Ca<sub>2</sub>AuCu<sub>3</sub>Ge<sub>4</sub> (#115), Pt<sub>Au</sub>, on 1 of 4 sublattice sites | PBEsol | density of states N(E) averaged over approximately E<sub>F</sub> ± 0.4 eV: 0.377 states/eV per atom
Ir<sub>2</sub>RhGa<sub>6</sub> (#164), Cd<sub>Ga</sub> (next to 4 Ir), on 1 of 24 sublattice sites | HSE06 | density of states N(E) averaged over approximately E<sub>F</sub> ± 0.4 eV: 0.354 states/eV per atom
Sn<sub>2</sub>Si<sub>6</sub>C<sub>7</sub>Ge (#160) | SCAN+rVV10 | density of states N(E) averaged over approximately E<sub>F</sub> ± 0.4 eV: 0.089 states/eV per atom
RhPdCuIn (F-43m), Ru substituting for Rh, 1 in 8 | N12 | density of states N(E) averaged over approximately E<sub>F</sub> ± 0.4 eV: 0.458 states/eV per atom
orthorhombic LaTiO3 (Pnma) | r2SCAN (remark: doubtful: the cells may be in different spin or electronic states, so their differences needn't come from the stated change) | density of states N(E) averaged over approximately E<sub>F</sub> ± 0.4 eV: 0.478 states/eV per atom
MoPt2-type WPt<sub>2</sub>, Sn<sub>W</sub>, on 1 of 9 sublattice sites | r2SCAN+SOC | density of states N(E) averaged over approximately E<sub>F</sub> ± 0.4 eV: 0.491 states/eV per atom
NbSi2 (P3112), neutral N interstitial, 27-atom cell | WC | density of states N(E) averaged over approximately E<sub>F</sub> ± 0.4 eV: 0.298 states/eV per atom
TiW<sub>6</sub> (#166), neutral v<sub>W</sub> (next to 3 Ti and 11 W), 28-site supercell | vdW-DF3-opt2 | density of states N(E) averaged over approximately E<sub>F</sub> ± 0.4 eV: 0.636 states/eV per atom
Ir<sub>3</sub>Pt (#123), neutral v<sub>Pt</sub>, 48-site supercell | PBEsol | density of states N(E) averaged over approximately E<sub>F</sub> ± 0.4 eV: 1.047 states/eV per atom
Zr<sub>2</sub>Ir<sub>3</sub>PtSi<sub>4</sub> (#115), neutral Zr<sub>Ir</sub> (4-fold site), 40-site supercell | HSE06 | density of states N(E) averaged over approximately E<sub>F</sub> ± 0.4 eV: 0.258 states/eV per atom
Ru<sub>3</sub>Rh<sub>2</sub>CoAl<sub>6</sub> (#71) | optB86b-vdW | density of states N(E) averaged over approximately E<sub>F</sub> ± 0.4 eV: 0.461 states/eV per atom
Ni<sub>4</sub>Cu<sub>2</sub>Ag<sub>2</sub>InSn<sub>3</sub> (#44) | SG4 | density of states N(E) averaged over approximately E<sub>F</sub> ± 0.4 eV: 0.499 states/eV per atom
Si<sub>5</sub>C (#36) | OFR2 | density of states N(E) averaged over approximately E<sub>F</sub> ± 0.4 eV: 0.080 states/eV per atom
MgYCu<sub>4</sub> (#216), Pt<sub>Cu</sub>, on 1 of 16 sublattice sites | PBEsol | density of states N(E) averaged over approximately E<sub>F</sub> ± 0.4 eV: 0.476 states/eV per atom
Mg2ZrIr3 (P2/m), Hf substituting for Zr, 1 in 8 | r2SCAN | density of states N(E) averaged over approximately E<sub>F</sub> ± 0.4 eV: 0.289 states/eV per atom
TaW2Mo (F-43m), neutral Ta vacancy, 32-atom cell | r2SCAN | density of states N(E) averaged over approximately E<sub>F</sub> ± 0.4 eV: 0.564 states/eV per atom
Sr<sub>2</sub>Zn<sub>4</sub>GeSi<sub>3</sub> (#115), neutral O<sub>i</sub>, 30-site supercell | HSEsol | density of states N(E) averaged over approximately E<sub>F</sub> ± 0.4 eV: 0.148 states/eV per atom
WGe2 (I4/mmm), In substituting for Ge, 1 in 18 | r2SCAN | density of states N(E) averaged over approximately E<sub>F</sub> ± 0.4 eV: 0.251 states/eV per atom
Pt<sub>4</sub>Cu<sub>5</sub>Al (#2), Li<sub>Cu</sub> (next to 2 Al, 6 Cu and 4 Pt), on 1 of 15 sublattice sites | HISS | density of states N(E) averaged over approximately E<sub>F</sub> ± 0.4 eV: 0.204 states/eV per atom
NbGe2 (P3212), V substituting for Nb, 1 in 9 | PBEsol | density of states N(E) averaged over approximately E<sub>F</sub> ± 0.4 eV: 0.375 states/eV per atom
ZrTiPd<sub>14</sub> (#123), neutral v<sub>Pd</sub> (site 1 of 5), 32-site supercell | r2SCAN | density of states N(E) averaged over approximately E<sub>F</sub> ± 0.4 eV: 0.921 states/eV per atom
HfZrAsP (#186) | mTASK | density of states N(E) averaged over approximately E<sub>F</sub> ± 0.4 eV: 0.237 states/eV per atom
TiPd7 (C2/m), Cd substituting for Pd (next to 12 Pd), 1 in 28 | PBEsol (remark: doubtful: it relaxed to a cell whose proportions differ from the given one's by over 8%) | density of states N(E) averaged over approximately E<sub>F</sub> ± 0.4 eV: 0.813 states/eV per atom
MgZr3Ir2NiGa2 (Amm2) | r2SCAN | density of states N(E) averaged over approximately E<sub>F</sub> ± 0.4 eV: 0.529 states/eV per atom
TiAl<sub>2</sub> (#10) | MS-PBEl | density of states N(E) averaged over approximately E<sub>F</sub> ± 0.4 eV: 0.446 states/eV per atom
Ti<sub>2</sub>BN (#63) | r2SCAN+rVV10 | density of states N(E) averaged over approximately E<sub>F</sub> ± 0.4 eV: 0.369 states/eV per atom
VTaC2 (P3) | PBEsol | density of states N(E) averaged over approximately E<sub>F</sub> ± 0.4 eV: 0.501 states/eV per atom
AgCuZnGeTe<sub>4</sub> (#82), Cd<sub>Zn</sub>, on 1 of 5 sublattice sites | AM05 | density of states N(E) averaged over approximately E<sub>F</sub> ± 0.4 eV: 0.181 states/eV per atom
V<sub>2</sub>CS (#166), neutral Va<sub>C</sub>, 28-site supercell | LDA | density of states N(E) averaged over approximately E<sub>F</sub> ± 0.4 eV: 0.692 states/eV per atom
TaW<sub>3</sub>S<sub>2</sub>Se<sub>6</sub> (#25), neutral v<sub>W</sub> (site 2 of 3), 24-site supercell | rev-vdW-DF2 | density of states N(E) averaged over approximately E<sub>F</sub> ± 0.4 eV: 0.292 states/eV per atom
Ti<sub>8</sub>CN<sub>3</sub> (#115), B<sub>N</sub> (site 1 of 2), on 1 of 6 sublattice sites | r2SCAN | density of states N(E) averaged over approximately E<sub>F</sub> ± 0.4 eV: 0.565 states/eV per atom
La<sub>2</sub>YNi (#99), Fe<sub>Ni</sub>, on 1 of 8 sublattice sites | PBEsol | density of states N(E) averaged over approximately E<sub>F</sub> ± 0.4 eV: 1.253 states/eV per atom